Computed values

According to ωB97M-V/SMD//B3LYP-D4, scission of the Zn-O linkage in Zn(OH)(H₂O)₂-OZn(OH)(H₂O)₂, a cluster model for an oxide containing In, Ga, Zn or Sn such as IGZO or ITO, by H2C2O4 in water (3 further explicit waters, etchant at 1 mol/L, a path on which the metal first binds the new group) (remark: this method missed its lab check; the change with temperature is unreliable; the metal has fewer neighbors than in many solids, so may react far more easily than its film; the metal may hold too few waters; ωB97M-V's barriers on metals are below measured ones; forms with a further bridge, which can be much lower, were left out) has a maximum Gibbs energy rise from the reactants or any minimum to a later transition state at 80 °C of 39.6 kJ/mol and a log10 of the Eyring rate constant per bond (s⁻¹) at 80 °C and 1 M etchant of 7.0.

According to ωB97M-V/SMD//B3LYP-D4, the aqueous cleavage of the Si-O bond of the silicon oxynitride cluster model Si(NH₂)(OH)₂-OSiH₃ by F⁻ with NH₄⁺ (3 further explicit waters, etchant at 1 mol/L, its parts already together, associative path) (remark: this method missed its lab check; the change with temperature is unreliable) has a maximum Gibbs energy rise from the reactants or any minimum to a later transition state at 80 °C of 68.3 kJ/mol and a log10 of the Eyring rate constant per bond (s⁻¹) at 80 °C and 1 M preassociated etchant of 2.8.

According to ωB97M-V/SMD//B3LYP-D4, the aqueous oxidation of the Ge-Si bond of Ge(OH)F2-SiH3 (a cluster model of SiGe) by peracetic acid (3 further explicit waters, etchant at 1 mol/L, multistep oxidation) (remark: this method missed its lab check; the change with temperature is unreliable; B3LYP-D4 and ωB97M-V disagree, so the saddle may be misplaced; ωB97M-V's barriers for Ge and SiGe are far above those from measured etch rates) has a Gibbs energy of activation at 80 °C taken as the largest increase from the reactants or any preceding minimum on or off the reaction path of 68.6 kJ/mol and a log10 of the Eyring rate constant per bond (s⁻¹) at 80 °C and 1 M etchant of 2.7.

According to ωB97M-V/SMD//B3LYP-D4, the aqueous cleavage of the Si-O bond of Si(OH)3-OH by water (helped by ethylenediamine) (3 further explicit waters, etchant at 1 mol/L, associative path) (remark: this method missed its lab check; the change with temperature is unreliable) has a maximum Gibbs energy rise from the reactants or any minimum to a later transition state at 80 °C of 62.3 kJ/mol and a log10 of the Eyring rate constant per bond (s⁻¹) at 80 °C and 1 M etchant of 3.7.